Simulation summary

LAK on r²SCAN geometries run on underdense amorphous InGaZnO4 of density 4.75 g/cm³, Ga atom (neighbours O at 1.80, 1.85 and 1.90 Å; nearest metal Zn at 2.87 Å; 3.84 Å from the defect) with the most spin in its sphere at an O vacancy holding one H (charge 0; as H on metal; the missing O was bonded to 1 Ga and 3 Zn; nearest metals Ga at 1.6 Å, Zn at 1.8 Å, Zn at 2.2 Å, Zn at 3.7 Å and Zn at 3.8 Å) (remark: not checked against measurements; a learned potential made the glass; the isotropic part lacks core polarization; this form is never the stable one in HSE06) finished: A_iso(⁶⁹Ga) = 1703 MHz, ⁶⁹Ga hyperfine tensor principal component with the smallest absolute value = 1636 MHz, principal ⁶⁹Ga HFCC (middle in magnitude) = 1640 MHz, principal ⁶⁹Ga hyperfine coupling constant of largest magnitude = 1833 MHz
r2SCAN run on a-InZnO (In:Zn = 2:1), O atom (bonded to 2 In and 1 Zn; 2.86 Å from the defect) at an O vacancy holding one H (charge +1; as H on metal; the missing O was bonded to 3 In and 1 Zn; nearest metals Zn at 1.8 Å, In at 2.1 Å, In at 2.3 Å, In at 2.6 Å and In at 3.4 Å) (remark: such values missed their lab check; a learned potential made the glass) finished: ¹⁷O NMR quadrupolar coupling parameter C_Q = 5.31 MHz, η (EFG) = 0.48
HSE06 run on tetragonal TiBaO3, C on the Ti site (remark: the perfect host is probably unstable at 0 K) finished: zero-phonon energy for electron capture at a centre of charge +4 = 2.92 eV, reorganisation energy λ for electron capture by a centre of charge +4 = 1.45 eV, avg. phonon energy (e⁻ capture at q = +4) = 138 meV, classical activation energy for non-radiative electron capture by a centre of charge +4 = 0.38 eV, emission peak energy for radiative electron capture in charge state +4 = 1.48 eV, PL FWHM (300 K, electron capture, initial charge +4) = 1.06 eV
ωB97M-V//ωB97X-D3(BJ) run on the gas-phase ion-pair formation e⁻ + SiH2(NSi2H6) → SiH(NSi2H6)⁺ + H⁻ + e⁻ (remark: not checked against measurements) finished: thermochemical onset at 0 K = 9.60 eV
optB86b-vdW on r²SCAN geometries run on orthorhombic NiSi [No. 62], vacancy-assisted Au migration, Si sublattice, paired with V_Si, lattice parameters b < a < c (remark: not checked against measurements) finished: solute–vacancy binding energy (positive = attractive) = -0.08 eV
RPBE ΔSCF on r²SCAN+rVV10 geometries run on clean RuAl(110), surface Al atom (bonded to 6 Ru and 2 Al, and to Mo of the adsorbate; 0.3 Å below the adsorbate-free surface's top heavy atom) beside intact adsorbed MoCl5, coverage 1.00 × 10¹⁴ cm⁻² (remark: its lab check passed, but had no case like this; at best metastable, as a reacted form is lower) finished: Al 2p3/2 binding energy shift relative to the substrate peak = -0.18 eV
PBEsol + Boltzmann transport with electron-phonon scattering run on cubic Au [No. 225] (remark: the same calculation in r2SCAN missed its lab check on Hall coefficients for a constant mean free path) finished: weak-field ordinary Hall coefficient at 295 K = -0.720 ×10⁻¹⁰ m³/C, μ_Hall (T = 295 K, e-ph scattering only) = 31 cm2/V·s
rev-vdW-DF2 run on solid Ir(hfac)3, molecular crystal, space group P21/c, 4 formula units per primitive cell, hypothetical packing copied from the Cr analogue finished: mean Ir–O bond distance = 2.010 Å, shortest intermolecular F···C distance = 2.98 Å, closest intermolecular F···F contact = 2.74 Å, shortest intermolecular F···H distance = 2.54 Å, shortest intermolecular Ir···F distance = 3.98 Å
rev-vdW-DF2 run on single Ru adatom on diamond(111), with one H on each top C atom (remark: the same calculation in r2SCAN+rVV10 missed its lab check on metal adatoms; it has partly or wholly broken a bond of the surface) finished: energy of adsorption from the free atom (negative for stable adsorption) = -1.248 eV
HSE06 run on Au3In [Pmmn], with the a axis shorter than b (remark: not checked against measurements) finished: SF, summed over both spins = 32.5 Å⁻², average Fermi velocity = 14.9 ×10⁵ m/s, electronic density of states at the Fermi energy, N(EF) = 0.259 states/(eV atom)
r2SCAN run on diamond cubic Si [No. 227], substitutional C impurity paired with a H interstitial defect, total magnetization (μB): 1 for q = 0, 0 for q = -1 (remark: one charge would lose its carrier to a band; such values missed their lab check) finished: energy released on relaxing charge state 0 from the equilibrium geometry of charge state -1 to its own = 0.08 eV, Huang–Rhys factor on the q = 0 potential energy surface, starting from the q = -1 structure = 3.2, effective phonon energy ħΩ in charge state 0, along the 0/-1 configuration coordinate = 23 meV, energy released on relaxing charge state -1 from the equilibrium geometry of charge state 0 to its own = 0.05 eV, Huang–Rhys factor on the q = -1 potential energy surface, starting from the q = 0 structure = 2.5, effective phonon energy ħΩ in charge state -1, along the 0/-1 configuration coordinate = 20 meV
r2SCAN run on amorphous In-Ga-Zn oxide (In:Ga:Zn = 1:4:1), O atom (bonded to 1 In, 1 Ga and 1 Zn; 3.07 Å from the defect) at an O vacancy holding one H (charge +1; as H on metal; the missing O was bonded to 3 Ga; nearest metals Ga at 1.8 Å, Ga at 2.0 Å, Ga at 2.1 Å, Ga at 2.8 Å and Ga at 3.4 Å) (remark: such values missed their lab check; a learned potential made the glass) finished: ¹⁷O NMR quadrupolar coupling parameter C_Q = 5.14 MHz, η (EFG) = 0.41